Co3Ni4Pd in Pmm2 / PBEsol+DMFT / long-time d-shell moment in the paramagnet (maximum over sites): 1.277 μB / largest instantaneous d-shell magnetic moment: 1.756 μB / quasiparticle mass renormalization: 2.714
super-tetragonal bismuth iron oxide, -1.5% [100] uniaxial strain / PBEsol+DMFT / long-time d-shell moment in the paramagnet (maximum over sites): 4.660 μB / largest instantaneous d-shell magnetic moment: 4.691 μB
Fe5Pt3 in C2/m / PBEsol+DMFT / long-time d-shell moment in the paramagnet (maximum over sites): 2.399 μB / largest instantaneous d-shell magnetic moment: 2.713 μB
Co2NiAl5 in R-3m / PBEsol+DMFT / long-time d-shell moment in the paramagnet (maximum over sites): 0.664 μB / largest instantaneous d-shell magnetic moment: 1.527 μB / quasiparticle mass renormalization: 2.041
AgNi2VS4 in P-42m, +2% biaxial strain in the (001) plane / PBEsol+DMFT / long-time d-shell moment in the paramagnet (maximum over sites): 0.433 μB / largest instantaneous d-shell magnetic moment: 1.766 μB / quasiparticle mass renormalization: 1.907
AgAl5Co in R3m / PBEsol+DMFT / long-time d-shell moment in the paramagnet (maximum over sites): 0.362 μB / largest instantaneous d-shell magnetic moment: 1.403 μB / quasiparticle mass renormalization: 1.426
Co2ScSn in P4/mmm, P4/mmm-ordered, unlike-pair fraction 33% / PBEsol+DMFT / long-time d-shell moment in the paramagnet (maximum over sites): 0.290 μB / largest instantaneous d-shell magnetic moment: 1.399 μB / quasiparticle mass renormalization: 1.543
CrNi4Au3 in I4/mmm / PBEsol+DMFT / long-time d-shell moment in the paramagnet (maximum over sites): 3.846 μB / largest instantaneous d-shell magnetic moment: 4.020 μB
In2Nb3Zn in P4/mmm, under an applied pressure of 6 GPa / PBEsol+DMFT / long-time d-shell moment in the paramagnet (maximum over sites): 0.098 μB / largest instantaneous d-shell magnetic moment: 1.736 μB / quasiparticle mass renormalization: 1.118
FeRhPd in P4/nmm / PBEsol+DMFT / long-time d-shell moment in the paramagnet (maximum over sites): 2.555 μB / largest instantaneous d-shell magnetic moment: 2.810 μB
CCoCrFeY in Pmmm, ε_biax = -4.5% in the (001) plane, all other strains zero / PBEsol+DMFT / long-time d-shell moment in the paramagnet (maximum over sites): 1.126 μB / largest instantaneous d-shell magnetic moment: 2.200 μB / quasiparticle mass renormalization: 2.038
Co3PtAl4 in Pmmm / PBEsol+DMFT / long-time d-shell moment in the paramagnet (maximum over sites): 0.229 μB / largest instantaneous d-shell magnetic moment: 1.343 μB / quasiparticle mass renormalization: 1.454
CrN5Ti3V in R3m, (0001) biaxial strain, ε = -1% / PBEsol+DMFT / long-time d-shell moment in the paramagnet (maximum over sites): 1.929 μB / largest instantaneous d-shell magnetic moment: 2.453 μB
CGaMoRe in P-3m1 / PBEsol+DMFT / long-time d-shell moment in the paramagnet (maximum over sites): 0.121 μB / largest instantaneous d-shell magnetic moment: 1.750 μB / quasiparticle mass renormalization: 1.040
FeIn5Ru4 in P4/mmm, under an applied pressure of 2.5 GPa / PBEsol+DMFT / long-time d-shell moment in the paramagnet (maximum over sites): 2.027 μB / largest instantaneous d-shell magnetic moment: 2.413 μB
Co2Ir12Ni in I4/m, (001) biaxial strain, ε = -0.8% / PBEsol+DMFT / long-time d-shell moment in the paramagnet (maximum over sites): 0.541 μB / largest instantaneous d-shell magnetic moment: 1.572 μB / quasiparticle mass renormalization: 1.274